DFT results

## Ba2Ga3Si (P6/mmm), biaxially strained by -2% in the (11-20) plane
PET-OMat-S (machine-learned potential) results
energy relative to the unstrained cell: 6.442 meV/atom
mean in-plane stress, positive in tension: -1.854 GPa

## InAl3P2As2 (R3m), biaxially strained by +2% in the (0001) plane
DFT-r2SCAN results
energy relative to the unstrained cell: 9.414 meV/atom
mean in-plane stress, positive in tension: 3.189 GPa

## Ga2SeTe2 (Cc), biaxially strained by -1% in the (010) plane
MACE-MPA-0 (machine-learned potential) results
energy relative to the unstrained cell: 0.995 meV/atom
mean in-plane stress, positive in tension: -0.525 GPa

## SiGeO4 (Cc), +0.8% biaxial strain in the (001) plane
DFT-r2SCAN results
energy relative to the unstrained cell: 0.415 meV/atom
mean in-plane stress, positive in tension: 0.533 GPa

## Ga4SiO8 (C2/m), +4.5% biaxial strain in the (001) plane
DFT-r2SCAN results
energy relative to the unstrained cell: 45.64 meV/atom
mean in-plane stress, positive in tension: 14.88 GPa

## B4N2PAs (P3m1), +2.25% [11-20]/[0001] shear strain
GFN1-xTB (tight binding) results
energy relative to the unstrained cell: 1.956 meV/atom
shear stress: 2.968 GPa

## B-Ta2O5 (C2/c), -0.5% biaxial strain in the (001) plane
PET-OMAD-S (machine-learned potential) results
energy relative to the unstrained cell: 0.461 meV/atom
mean in-plane stress, positive in tension: -1.277 GPa

## MgSbO2F (P21/m), -2% uniaxial strain along [001]
DFT (LDA) results
energy relative to the unstrained cell: 1.649 meV/atom
uniaxial stress, positive in tension: -1.989 GPa

## CsMgAgS2 (Cmme), biaxially strained by +3% in the (010) plane
DFT-r2SCAN results
energy relative to the unstrained cell: 7.299 meV/atom
mean in-plane stress, positive in tension: 1.347 GPa

## SnSi3 (Pmmn), -1.5% uniaxial strain along [010]
PET-OMat-S (machine-learned potential) results
energy relative to the unstrained cell: 2.158 meV/atom
uniaxial stress, positive in tension: -1.874 GPa

## In2NP (P3m1), biaxially strained by -0.75% in the (0001) plane
DFT (LDA) results
energy relative to the unstrained cell: 1.097 meV/atom
mean in-plane stress, positive in tension: -1.234 GPa

## LiSi2P3 (Imm2), +1.5% shear strain between [001] and [100]
DFT-PBEsol results
energy relative to the unstrained cell: 0.391 meV/atom
shear stress: 0.500 GPa

## Mg2GaSi (Amm2), [100] axis strained uniaxially by -0.75%
SevenNet-l3i5 (machine-learned potential) results
energy relative to the unstrained cell: 0.184 meV/atom
uniaxial stress, positive in tension: -0.405 GPa

## AgSc2AsSe2 (I-4m2), +3% uniaxial strain along [100], other dimensions held
optB88-vdW results
energy relative to the unstrained cell: 5.184 meV/atom
uniaxial stress, positive in tension: 1.961 GPa

## rock-salt SnTe, [001] axis strained uniaxially by -0.75%
vdW-DF3-opt1 results
energy relative to the unstrained cell: 0.898 meV/atom
uniaxial stress, positive in tension: -1.063 GPa

## SnPtS2TeSe (C2/m), [010] axis strained uniaxially by +2.4%
r2SCAN+D3(BJ) results
energy relative to the unstrained cell: 4.308 meV/atom
uniaxial stress, positive in tension: 2.401 GPa

## PbSnSe2 (P4/mmm), under biaxial strain of +1.6% in the (001) plane, other dimensions fixed
DFT-PBEsol results
energy relative to the unstrained cell: 6.152 meV/atom
mean in-plane stress, positive in tension: 2.183 GPa

## B1 MgO, +3% [001]/[110] shear strain
rigid-ion Morse (force field) results
energy relative to the unstrained cell: 2.814 meV/atom
shear stress: 3.155 GPa

## Cu2CdSnSSe3 (Cm), +2% uniaxial strain along [010]
r2SCAN+rVV10 results
energy relative to the unstrained cell: 1.962 meV/atom
uniaxial stress, positive in tension: 1.346 GPa

## Cs2Y2S3Te (P3m1), biaxially strained by -4.5% in the (0001) plane
MACE-MPA-0 (machine-learned potential) results
energy relative to the unstrained cell: 32.23 meV/atom
mean in-plane stress, positive in tension: -3.837 GPa

## Ga3AlP2Sb2 (R3m), +2.4% axial strain along [11-20] at fixed cross-section
DFT-PBEsol results
energy relative to the unstrained cell: 4.587 meV/atom
uniaxial stress, positive in tension: 2.523 GPa

## SrCaSc4O8 (F-43m), biaxially strained by +1.5% in the (110) plane
PET-OMat-S (machine-learned potential) results
energy relative to the unstrained cell: 3.980 meV/atom
mean in-plane stress, positive in tension: 3.155 GPa

## AgGaTe2 (I-42d), -2.25% uniaxial strain along [110], other dimensions held
DFT-r2SCAN results
energy relative to the unstrained cell: 3.788 meV/atom
uniaxial stress, positive in tension: -1.783 GPa

## Pb3Sn3SeS5 (Cm), biaxially strained by -1.5% in the (100) plane
DFT (LDA) results
energy relative to the unstrained cell: 2.924 meV/atom
mean in-plane stress, positive in tension: -1.293 GPa